Simulation summary

formula, case, functional, remark, result
"β-Si3N4(0001) with 6.0 NH2 and 6.0 NH per nm², after adsorbing 1.3 HCl per nm²", 1.50 nm² cell, r²SCAN+rVV10, -, average Bader charge on added H atoms coordinated to 1 N 0.45 e; mean H-N bond length for added hydrogen bonded to 1 N 1.035 Å
"4H-SiC(0001), with one H on each top Si atom, after adsorbing 4.1 HF per nm²", cell area 0.98 nm², r²SCAN+rVV10, "a rebuilt layer, which a real surface needn't reach; on the hexagonally stacked one of this polytype's two terraces", average Bader charge on added F atoms coordinated to 1 Si -0.87 e; mean F-Si bond length for added fluorine bonded to 1 Si 1.587 Å
"amorphous HfO2 with 6.7 OH per nm², after replacing 5.0 OH per nm² by F", 1.20 nm² cell, r²SCAN+rVV10, "a rebuilt layer, which a real surface needn't reach; one patch of a glass that a learned potential made", average Bader charge on added F atoms coordinated to 2 Hf -0.77 e; mean F-Hf bond length for added fluorine bonded to 2 Hf 2.141 Å
initially bare (110) surface of rutile TiO2 after exchanging 3.5 oxygen atoms per square nanometer for 2 chlorine atoms apiece, cell area 1.15 nm², r²SCAN+rVV10, sensitive to the slab's thickness, average Bader charge on added Cl atoms coordinated to 1 Ti -0.50 e; mean Cl-Ti bond length for added chlorine bonded to 1 Ti 2.216 Å